First-principles data

| Formula | Space group | System | Functional | Remark | Result |
|---|---|---|---|---|---|
| Rh(111)/Pca2_1-Hf0.5Zr0.5O2(111)/Rh(111) junction in short circuit | - | 6 cation planes thick, ordered alloy, fcc Rh strained to fit the film, abrupt single-domain model, polarization counted from cubic fluorite, with 1 O added for each outermost cation at its top interface, polarized away from the top interface, at the interface that the polarization points toward | r2SCAN+rVV10 | not checked against measurements | density of atomic contacts across the interface between film-side Hf and electrode-side Rh 13.3 per nm²; smallest interatomic separation between film-side Hf and electrode-side Rh 2.93 Å; mean interfacial bond length between film Hf and electrode Rh 3.28 Å |
| (0001)-oriented β-Si3N4 with 6.0 F per nm² and 6.0 NH per nm² | - | Hf atom (bonded to 4 O, and to F of the surface) of intact adsorbed Hf(OMe)4, surface coverage 0.67 nm⁻² | HSE06 ΔSCF on r2SCAN+rVV10 geometries | not checked against measurements; at best metastable, as a reacted form is lower; less sure for a transition metal in a compound | Hf 4f7/2 XPS binding-energy shift relative to the Hf with 4 O neighbours in gas-phase Hf(OMe)4 -0.14 eV |
| wurtzite ZnO | - | Ag_{Zn}–Vac_{Zn} complex, charge +1, spin 1, about C1 symmetry, nucleus: Zn with 4 O at 1.94 to 2.02 Å, 3.97 Å from the atom with the most spin | DD-PBE0 on HSE06 geometries | the ground state is unsure | ⁶⁷Zn quadrupolar coupling constant CQ 18.4 MHz; local spin population from Voronoi analysis 0.008 electrons |
| amorphous indium-gallium oxide (1:2 In:Ga) | - | O atom (bonded to 1 In and 2 Ga; 2.78 Å from the defect) at an O vacancy (charge 0; the missing O was bonded to 3 In and 1 Ga; nearest metals In at 1.7 Å, Ga at 2.1 Å, In at 2.3 Å, In at 2.4 Å and Ga at 3.0 Å) | HSE06 on r2SCAN geometries | such values missed their lab check; a learned potential made the glass; the sign means little, as η is near 1 | C_Q(¹⁷O) 4.48 MHz |
| reaction CHCCHCCH* + O* → CHCCHCC* + OH* on the Ir(100) surface | - | - | optB88-vdW//rev-vdW-DF2 | not checked against measurements | energy of reaction with all species adsorbed separately 0.28 eV |
| amorphous gallium-zinc oxide (1:5 Ga:Zn) | - | O atom (bonded to 4 Zn; 3.57 Å from the defect) at an O vacancy (charge +2; the missing O was bonded to 2 Ga and 1 Zn; nearest metals Ga at 1.9 Å, Zn at 2.2 Å, Zn at 3.3 Å, Zn at 3.5 Å and Zn at 3.5 Å) | r²SCAN | such values missed their lab check; a learned potential made the glass; includes a lasting rearrangement of the glass | C_Q(¹⁷O) 5.04 MHz; EFG asymmetry parameter η 0.52 |
| the reaction Mo(HCl)(NH)* → Mo(NH)* + HCl* on Mo/N-terminated β-Mo2N(001) | - | - | harmonic transition-state theory on r2SCAN+rVV10//rev-vdW-DF2 | the same calculation in rev-vdW-DF2 missed its lab check on barriers; the program warned about an electronic state | log10(k_rev/s⁻¹) at 300 °C, per site at unit coverages 10.0 |
| wurtzite AlN | P6_3mc, No. 186 | C_{N}–Ga_{Al} complex, charge state +1, total spin 1, approximate point group C1 | HSE06 | such values missed their lab check; not corrected for spin contamination; values under 150 MHz may be the supercell's | DSS 15165 MHz; spin-spin ZFS parameter abs(ESS) 138 MHz |
| amorphous gallium-zinc oxide (1:1 Ga:Zn) | - | O atom (bonded to 2 Ga; 2.82 Å from the defect) at interstitial H (charge -1; as H on metal; nearest metals Zn at 1.6 Å, Zn at 1.8 Å, Ga at 3.1 Å, Ga at 3.1 Å and Zn at 3.3 Å) | r²SCAN | such values missed their lab check; a learned potential made the glass; usually not the lowest form at this charge | C_Q(¹⁷O) -6.42 MHz; EFG asymmetry parameter η 0.55 |
| low-density amorphous InGaZnO4 (5.53 g/cm³) | - | O atom (neighbours Ga at 2.12 Å (which has 5 O), In at 2.12 Å (6 O), In at 2.17 Å (5 O), In at 2.18 Å (4 O); 3.75 Å from the defect) at an O vacancy with one H 2.6 Å away (charge 0; as H on metal; the missing O was bonded to 4 In; the metals nearest to the vacant site are In at 2.1 Å, In at 2.2 Å, In at 2.6 Å, In at 2.7 Å and Ga at 3.6 Å) | HSE06 on r2SCAN geometries | not checked against measurements; a learned potential made the glass; this form is never the stable one in HSE06 | ¹⁷O Fermi contact term -35.7 MHz; ¹⁷O hyperfine principal value (smallest in magnitude) -25.7 MHz; intermediate-magnitude principal value of the ¹⁷O hyperfine tensor -25.8 MHz; largest-magnitude principal value of the ¹⁷O hyperfine tensor -55.7 MHz |
| grain-boundary diffusion of interstitial B along the Σ5 (310)[001] STGB of CsCl-type RhAl | - | - | GGA-PBEsol | not checked against measurements | ΔEm ([001]) 1.02 eV; ΔEm ([1-30]) 3.27 eV; migration barrier along the easiest direction, referenced to bulk 0.46 eV; migration barrier in the easiest direction minus the bulk's, plus the segregation energy -4.10 eV |
| interstitial H in amorphous In-Ga-Sn oxide (In:Ga:Sn = 4:1:1) | - | 18 sampled sites that can trap electrons, Fermi level at the conduction band minimum | DD-PBE0 | a learned potential made the glass; not checked against measurements | fraction of sites with thermodynamically stable charge state +1 100 % |
| borophosphosilicate glass with three B and two P to 14 Si (modelled as Si28B6P4O75) | - | reaction P-O + CH3OH → P-OCH3 + H-O of one molecule with one P-O bond, at one 1.57 Å bond picked as typical, with the attacked P bonded to 4 O, and the leaving O to 1 P and 1 Si at an angle of 163° to the bond, with the molecule beside it, before it reacts | r2SCAN+rVV10 | the glass is a bond-switching model | Bader charge on the attacked P atom 3.78 e; leaving O Bader charge -1.61 e; net atomic charge of the molecule's O from Bader analysis -1.20 e; Bader effective charge of the H atom that undergoes transfer 0.64 e |
| NbF5 adsorbed on Si-terminated NbSi2(10-12) precovered with 7.8 Cl per nm² | - | 1.53 nm² cell | RPBE//rev-vdW-DF2 | the same calculation in rev-vdW-DF2 missed its lab check on clean surfaces; the surface itself rearranges; the layer rearranges into a lower form than its reference; a ligand has nearly left the adsorbed molecule; the layer has a lower arrangement that the search missed; it binds differently on the clean surface | change in E_ads with respect to the pristine surface (positive = less strongly bound) -0.41 eV |
| a single W adatom on α-cristobalite SiO2(101) with 2.4 OSiMe3 and 2.4 OH per nm² | - | unreacted with the surface | r2SCAN+rVV10 | this method missed its lab check; may include a change of the surface itself; an atom lies within the surface; rests on an intact structure that is metastable against reacting with the surface | E_bind vs. free atom (> 0 if bound) 0.53 eV |
| gas-phase protolysis Rh(EtCp)(chd) + CH3OH → Rh(CH3O)(chd) + EtCpH | - | EtCpH: 1-ethylcyclopentadiene, chd: 1,3-cyclohexadiene | transition-state theory with Eckart tunneling on r2SCAN-D4//ωB97X-D3(BJ) | the same calculation in ωB97M-V missed its lab check on rates | log10 of the bimolecular rate constant in cm³/(molecule·s) at 100 °C (high-pressure limit) -29.9; log10 of the bimolecular rate constant in cm³/(molecule·s) at 200 °C (high-pressure limit) -26.2; log10 of the bimolecular rate constant in cm³/(molecule·s) at 300 °C (high-pressure limit) -24.1; log10 of the bimolecular rate constant in cm³/(molecule·s) at 400 °C (high-pressure limit) -22.6 |
| reaction of Mo(O)2(OH)(NHMo(O)2(OH)) with H2O in water to yield Mo(O)2(OH)(NH2) and Mo(O)2(OH)2 | - | purely implicit solvation in pure water, undissociated molecules at 1 M | DLPNO-CCSD(T)/CBS//B3LYP-D4 plus ωB97M-V/SMD solvation | checked against only a few measurements | ΔG_rxn at 25 °C -68.4 kJ mol⁻¹ |
| SiH2Cl2 adsorbed on Si-terminated IrSi(011) (axes b < a < c) precovered with 4.4 PF3 per nm² | - | 1.57 nm² cell | RPBE//rev-vdW-DF2 | the same calculation in rev-vdW-DF2 missed its lab check on clean surfaces; an adsorbed state may be short-lived | change in E_ads with respect to the pristine surface (positive = less strongly bound) -0.05 eV |
| zinc-blende SiGe | F-43m | P on Ge's site next to P on Si's site, an ordered alloy, charge +1, spin 1/2, about C3v symmetry, nucleus: P with 3 Si at 2.30 Å, part of the defect, 2.68 Å from the atom with the most spin | r2SCAN on HSE06 geometries | - | local spin population from Voronoi analysis 0.287 electrons |
| α-Al2O3 | R-3c, No. 167 | Ca_{Al}–Zn_{Al} complex, charge -1, spin 1/2, about C1 symmetry, nucleus: Al with 6 O at 1.85 to 1.96 Å, 1.91 Å from the atom with the most spin | HSE06 | the isotropic part lacks core polarization | smallest-magnitude principal value of the ²⁷Al hyperfine tensor -6.24 MHz; aluminum-27 A-tensor principal value ranked second by magnitude -12.3 MHz; largest-magnitude principal value of the ²⁷Al hyperfine tensor -12.3 MHz |
| bare (111) face of Cu2O | - | surface Cu atom (bonded to O, and to O of the adsorbate; 0.6 Å below the adsorbate-free surface's top heavy atom) beside intact adsorbed acetylacetone (enol), surface coverage 0.81 nm⁻² | PBEsol ΔSCF on r2SCAN+rVV10 geometries | its lab check passed, but had no case like this; another termination may be more stable; the surface is metastable, as it has a lower form; includes a rearrangement of the slab; its calibration, in a metal, may not carry over; less sure for a transition metal in a compound | Cu 2p3/2 core ionization energy (relative to the vacuum level of the surface with no adsorbate, calibrated using one experimental peak) 937.67 eV |
| aqueous cleavage of the Si-H bond of Si-H on the dimer of a nine-atom cage cut from Si(100) and capped with H (a cluster model of silicon) by HF with H3O⁺ | - | direct mechanism with no adduct intermediate, 3 additional explicit waters, preformed etchant complex at 1 mol/L | PBE0-D3(BJ)/SMD//B3LYP-D4 | this method missed its lab check | relative Gibbs energy of the pre-reactive complex (25 °C, separated reactants as zero) 26.5 kJ mol⁻¹; activation free energy ΔG‡ for Si–H scission with Si–F bond formation and H transfer at 25 °C (referenced to infinitely separated reactants) 130.3 kJ mol⁻¹ |
| cubic BAs | F-43m, No. 216 | Cl_{As} defect, N_defect = 1e20 cm^-3, charge state +2, free-carrier scattering omitted | r2SCAN + T-matrix and Boltzmann transport | this method missed its lab check on dopants that give free carriers; rough, as an atom is too loosely held to be harmonic | mean phonon-defect scattering rate τ⁻¹ at 1.5 THz from the force-constant perturbation VK alone 27 ns⁻¹; mean phonon-defect scattering rate τ⁻¹ at 2 THz from the force-constant perturbation VK alone 410 ns⁻¹; mean phonon-defect scattering rate τ⁻¹ at 3 THz from the force-constant perturbation VK alone 21 ns⁻¹; mean phonon-defect scattering rate τ⁻¹ at 4 THz from the force-constant perturbation VK alone 36 ns⁻¹; mean phonon-defect scattering rate τ⁻¹ at 6 THz from the force-constant perturbation VK alone 59 ns⁻¹; mean phonon-defect scattering rate τ⁻¹ at 8 THz from the force-constant perturbation VK alone 69 ns⁻¹ |
| amorphous indium-gallium oxide (1:5 In:Ga) | - | O atom (bonded to 1 In and 2 Ga; 3.37 Å from the defect) at an O vacancy (charge +2; the missing O was bonded to 3 Ga; nearest metals Ga at 2.2 Å, Ga at 2.3 Å, Ga at 2.3 Å, Ga at 3.4 Å and In at 3.4 Å) | LAK on r2SCAN geometries | such values missed their lab check; a learned potential made the glass; the sign means little, as η is near 1 | C_Q(¹⁷O) -5.22 MHz |
| Zr solute atom at the [001] symmetric tilt Σ5 (310) grain boundary in face-centred cubic Al | - | area per solute atom of 1.01 nm² | RPBE | the same calculation in r2SCAN missed its lab check; may depend on the cell's size | ΔE_seg for the most stable segregation site, bulk Al substitutional reference (negative = attractive) -0.37 eV |
| zero-bias junction of w-AlN(0001) with Ti-terminated TiN(111) on both sides | - | 8 cation planes thick, rock-salt TiN strained to fit the film, abrupt single-domain model, with 1 N added for each outermost cation at its top interface, polarized away from the top interface | RPBE on r2SCAN+rVV10 geometries | not checked against measurements; an electrode reconstructed; sensitive to spin in the reference capacitor | top-interface n-type SBH change from its stoichiometric value 1.56 eV |
| intermediate (INT) along the aqueous-phase pathway for Si–O bond breaking by F⁻ in the Si(OSiH3)(OH)2-OSiH3 cluster model of SiO2 | - | 4 further explicit waters, etchant at 1 mol/L, associative path; at this point: adduct | B3LYP-D4/C-PCM | - | Si–O(leaving group) distance 1.762 Å; Si–F bond distance (new bond) 1.747 Å; angle between the newly bound group and the leaving group at the reaction center 178 degrees |
| hafnium nitride HfN | Fm-3m, No. 225 | V_N–He complex, 3 Hf and 3 N around the helium atom | RPBE on rescaled r2SCAN geometries | not checked against measurements | binding energy of interstitial helium to the vacancy excluding ZPE (positive for attraction) 0.68 eV; He–vacancy binding energy (relative to interstitial He, positive for attraction, with r2SCAN ZPE correction) 0.72 eV |
| polar Pca2₁ phase of Hf0.5Zr0.5O2 with 3.12 cat.% Mg and 6.25 cat.% Ta | - | stress-free, one SQS (Zr15Hf14Ta2MgO64), homogeneous switching, polar layers become spacers and spacers become polar | r²SCAN | not checked against measurements | relative energy of the reversed state (initial state = 0, dopants not redistributed) -1.1 meV per formula unit; ferroelectric polarization Ps along c, half of the total reversal 2P_s 51.5 μC/cm2 |
| hydrogen-terminated germanium (110) with one Ge-H bond per top-layer atom | - | etch step (*Ge)(*GeH)GeI2 + HI(g) → (*Ge)GeI3 + *GeH2 (HI breaking the Ge-Ge chain bond; once the site has reacted with 1 HI), supercell cross-section 1.36 nm² | r2SCAN+rVV10 | its k-points omit Γ, so the gap may be too wide | highest occupied level of the slab relative to the vacuum level before reaction -5.39 eV; pre-reaction lowest unoccupied energy level of the slab with respect to vacuum -4.30 eV |
| Au-Al compound AuAl2 | Fm-3m, No. 225 | V_Au–Ar complex, nearest neighbors of Ar: 8 Al | r²SCAN | - | shortest Ar-Al interatomic distance 2.82 Å; Ar–vacancy distance (vacancy on the nearest ideal Au site) 1.00 Å |
| bare monoclinic-phase HfO2 (001) substrate | - | B atom (bonded to 3 Cl, and to O of the surface) of intact adsorbed BCl3, surface coverage 0.95 nm⁻² | r2SCAN+rVV10 | the surface is metastable, as it has a lower form; at best metastable, as a reacted form is lower; a bond of the surface opens | distance from B to its nearest bonded Cl neighbour 1.78 Å; maximum B–Cl bond length 2.03 Å; length of the B-O bond to the substrate 1.38 Å; vertical position with respect to the top non-H surface atom prior to adsorption 1.1 Å |